First-principles data

an isolated pair of neutral H and N atoms, lowest electronic state found | scalar-relativistic r2SCAN | highest occupied orbital energy (0.05 Å apart) -8.50 eV | highest occupied orbital energy (0.07 Å apart) -8.94 eV | highest occupied orbital energy (0.1 Å apart) -9.67 eV | highest occupied orbital energy (0.125 Å apart) -10.19 eV | highest occupied orbital energy (0.15 Å apart) -10.51 eV | highest occupied orbital energy (0.2 Å apart) -10.19 eV
Ar–Hf pair (neutral atoms, isolated), lowest-energy electronic solution found | scalar-relativistic r2SCAN | highest occupied orbital energy (2.2 Å apart) -3.05 eV | highest occupied orbital energy (2.4 Å apart) -3.14 eV | highest occupied orbital energy (2.6 Å apart) -3.43 eV | highest occupied orbital energy (2.8 Å apart) -3.51 eV | highest occupied orbital energy (3 Å apart) -3.55 eV | highest occupied orbital energy (3.25 Å apart) -3.60 eV
S–Fe pair (neutral atoms, isolated), lowest-energy electronic solution found | scalar-relativistic r2SCAN | highest occupied orbital energy (1.8 Å apart) -4.93 eV
an isolated pair of neutral Mo and La atoms, lowest electronic state found | scalar-relativistic r2SCAN | highest occupied orbital energy (0.8 Å apart) -2.49 eV | highest occupied orbital energy (0.9 Å apart) -2.53 eV | highest occupied orbital energy (1 Å apart) -3.13 eV | highest occupied orbital energy (1.1 Å apart) -3.89 eV | highest occupied orbital energy (1.2 Å apart) -5.09 eV | highest occupied orbital energy (1.3 Å apart) -4.74 eV
S–Ir pair (neutral atoms, isolated), lowest-energy electronic solution found | scalar-relativistic r2SCAN | highest occupied orbital energy (0.7 Å apart) -6.36 eV | highest occupied orbital energy (0.8 Å apart) -5.40 eV | highest occupied orbital energy (0.9 Å apart) -4.70 eV | highest occupied orbital energy (1 Å apart) -5.59 eV | highest occupied orbital energy (1.1 Å apart) -5.13 eV | highest occupied orbital energy (1.2 Å apart) -4.61 eV
Li–Ga pair (neutral atoms, isolated), lowest-energy electronic solution found | scalar-relativistic r2SCAN | highest occupied orbital energy (0.07 Å apart) -6.51 eV | highest occupied orbital energy (0.1 Å apart) -6.38 eV | highest occupied orbital energy (0.125 Å apart) -6.40 eV | highest occupied orbital energy (0.15 Å apart) -6.49 eV | highest occupied orbital energy (0.2 Å apart) -6.66 eV | highest occupied orbital energy (0.25 Å apart) -6.70 eV
an isolated pair of neutral Sb and Lu atoms, lowest electronic state found | scalar-relativistic r2SCAN | highest occupied orbital energy (0.9 Å apart) -4.84 eV | highest occupied orbital energy (1 Å apart) -4.63 eV | highest occupied orbital energy (1.1 Å apart) -3.85 eV | highest occupied orbital energy (1.2 Å apart) -4.54 eV | highest occupied orbital energy (1.3 Å apart) -4.30 eV | highest occupied orbital energy (1.4 Å apart) -3.75 eV
Ge–Se pair (neutral atoms, isolated), lowest-energy electronic solution found | scalar-relativistic r2SCAN | highest occupied orbital energy (0.6 Å apart) -2.69 eV | highest occupied orbital energy (0.7 Å apart) -2.54 eV | highest occupied orbital energy (0.8 Å apart) -2.81 eV | highest occupied orbital energy (0.9 Å apart) -3.25 eV | highest occupied orbital energy (1 Å apart) -3.72 eV | highest occupied orbital energy (1.1 Å apart) -4.19 eV
In–La pair (neutral atoms, isolated), lowest-energy electronic solution found | scalar-relativistic r2SCAN | highest occupied orbital energy (0.35 Å apart) -2.88 eV | highest occupied orbital energy (0.4 Å apart) -5.00 eV | highest occupied orbital energy (0.45 Å apart) -7.61 eV | highest occupied orbital energy (0.5 Å apart) -7.63 eV | highest occupied orbital energy (0.6 Å apart) -4.84 eV | highest occupied orbital energy (0.7 Å apart) -4.60 eV
Xe–Re pair (neutral atoms, isolated), lowest-energy electronic solution found | scalar-relativistic r2SCAN | highest occupied orbital energy (1.5 Å apart) -4.68 eV | highest occupied orbital energy (1.6 Å apart) -4.16 eV | highest occupied orbital energy (1.8 Å apart) -3.51 eV | highest occupied orbital energy (2 Å apart) -3.52 eV | highest occupied orbital energy (2.2 Å apart) -3.91 eV | highest occupied orbital energy (2.4 Å apart) -4.22 eV
an isolated pair of neutral Cd and Xe atoms, lowest electronic state found | scalar-relativistic r2SCAN | highest occupied orbital energy (0.8 Å apart) -2.66 eV | highest occupied orbital energy (0.9 Å apart) -2.67 eV | highest occupied orbital energy (1 Å apart) -2.94 eV | highest occupied orbital energy (1.1 Å apart) -3.21 eV | highest occupied orbital energy (1.2 Å apart) -3.36 eV | highest occupied orbital energy (1.3 Å apart) -3.45 eV
Mn–Sr pair (neutral atoms, isolated), lowest-energy electronic solution found | scalar-relativistic r2SCAN | highest occupied orbital energy (0.6 Å apart) -2.69 eV | highest occupied orbital energy (0.7 Å apart) -2.48 eV | highest occupied orbital energy (0.8 Å apart) -3.01 eV | highest occupied orbital energy (0.9 Å apart) -4.75 eV | highest occupied orbital energy (1 Å apart) -4.90 eV | highest occupied orbital energy (1.1 Å apart) -4.60 eV
Hf–Ta pair (neutral atoms, isolated), lowest-energy electronic solution found | scalar-relativistic r2SCAN | highest occupied orbital energy (1.5 Å apart) -2.94 eV | highest occupied orbital energy (1.6 Å apart) -2.66 eV | highest occupied orbital energy (1.8 Å apart) -3.66 eV | highest occupied orbital energy (2 Å apart) -3.23 eV | highest occupied orbital energy (2.2 Å apart) -3.93 eV
Sn–W pair (neutral atoms, isolated), lowest-energy electronic solution found | scalar-relativistic r2SCAN | highest occupied orbital energy (0.9 Å apart) -5.04 eV | highest occupied orbital energy (1 Å apart) -4.95 eV | highest occupied orbital energy (1.1 Å apart) -4.94 eV | highest occupied orbital energy (1.2 Å apart) -5.26 eV | highest occupied orbital energy (1.3 Å apart) -4.74 eV | highest occupied orbital energy (1.4 Å apart) -3.94 eV
As–Pb pair (neutral atoms, isolated), lowest-energy electronic solution found | scalar-relativistic r2SCAN | highest occupied orbital energy (0.35 Å apart) -3.70 eV | highest occupied orbital energy (0.4 Å apart) -3.90 eV | highest occupied orbital energy (0.45 Å apart) -3.39 eV | highest occupied orbital energy (0.5 Å apart) -2.65 eV | highest occupied orbital energy (0.6 Å apart) -2.56 eV | highest occupied orbital energy (0.7 Å apart) -2.86 eV
Nb–Rh pair (neutral atoms, isolated), lowest-energy electronic solution found | scalar-relativistic r2SCAN | highest occupied orbital energy (0.7 Å apart) -4.30 eV | highest occupied orbital energy (0.8 Å apart) -4.14 eV | highest occupied orbital energy (0.9 Å apart) -4.01 eV | highest occupied orbital energy (1 Å apart) -4.03 eV | highest occupied orbital energy (1.1 Å apart) -4.04 eV | highest occupied orbital energy (1.2 Å apart) -3.45 eV
homonuclear pair of neutral boron atoms in isolation, lowest-energy electronic solution found | scalar-relativistic r2SCAN | highest occupied orbital energy (0.6 Å apart) -10.13 eV | highest occupied orbital energy (0.7 Å apart) -9.00 eV | highest occupied orbital energy (0.8 Å apart) -7.71 eV | highest occupied orbital energy (0.9 Å apart) -6.72 eV | highest occupied orbital energy (1 Å apart) -6.22 eV | highest occupied orbital energy (1.1 Å apart) -6.28 eV
P–Mn pair (neutral atoms, isolated), lowest-energy electronic solution found | scalar-relativistic r2SCAN | highest occupied orbital energy (1.8 Å apart) -4.39 eV | highest occupied orbital energy (2 Å apart) -4.43 eV
W–Os pair (neutral atoms, isolated), lowest-energy electronic solution found | scalar-relativistic r2SCAN | highest occupied orbital energy (0.45 Å apart) -3.23 eV | highest occupied orbital energy (0.5 Å apart) -4.19 eV | highest occupied orbital energy (0.6 Å apart) -3.46 eV | highest occupied orbital energy (0.7 Å apart) -3.92 eV | highest occupied orbital energy (0.8 Å apart) -4.18 eV | highest occupied orbital energy (0.9 Å apart) -4.68 eV
an isolated pair of neutral H and Ca atoms, lowest electronic state found | scalar-relativistic r2SCAN | highest occupied orbital energy (0.25 Å apart) -3.37 eV | highest occupied orbital energy (0.3 Å apart) -3.21 eV | highest occupied orbital energy (0.35 Å apart) -3.15 eV | highest occupied orbital energy (0.4 Å apart) -3.16 eV | highest occupied orbital energy (0.45 Å apart) -3.20 eV | highest occupied orbital energy (0.5 Å apart) -3.26 eV
homonuclear pair of neutral zirconium atoms in isolation, lowest-energy electronic solution found | scalar-relativistic r2SCAN | highest occupied orbital energy (0.8 Å apart) -5.37 eV | highest occupied orbital energy (0.9 Å apart) -5.68 eV | highest occupied orbital energy (1 Å apart) -4.84 eV | highest occupied orbital energy (1.1 Å apart) -5.10 eV | highest occupied orbital energy (1.2 Å apart) -3.80 eV | highest occupied orbital energy (1.3 Å apart) -4.11 eV
Ni–In pair (neutral atoms, isolated), lowest-energy electronic solution found | scalar-relativistic r2SCAN | highest occupied orbital energy (1.3 Å apart) -3.65 eV | highest occupied orbital energy (1.4 Å apart) -3.80 eV | highest occupied orbital energy (1.5 Å apart) -3.97 eV | highest occupied orbital energy (1.6 Å apart) -4.11 eV | highest occupied orbital energy (1.8 Å apart) -3.98 eV | highest occupied orbital energy (2 Å apart) -3.71 eV
Zr–Ta pair (neutral atoms, isolated), lowest-energy electronic solution found | scalar-relativistic r2SCAN | highest occupied orbital energy (1.4 Å apart) -3.36 eV | highest occupied orbital energy (1.5 Å apart) -2.87 eV | highest occupied orbital energy (1.6 Å apart) -2.56 eV | highest occupied orbital energy (1.8 Å apart) -3.68 eV | highest occupied orbital energy (2 Å apart) -3.38 eV
C–V pair (neutral atoms, isolated), lowest-energy electronic solution found | scalar-relativistic r2SCAN | highest occupied orbital energy (0.1 Å apart) -2.32 eV | highest occupied orbital energy (0.125 Å apart) -4.64 eV | highest occupied orbital energy (0.15 Å apart) -4.73 eV | highest occupied orbital energy (0.2 Å apart) -4.83 eV | highest occupied orbital energy (0.25 Å apart) -4.86 eV | highest occupied orbital energy (0.3 Å apart) -4.42 eV